Compound  Symmetry  Method  V/N [Å³ per atom]
CrF5V  C2/c  PBE+U  14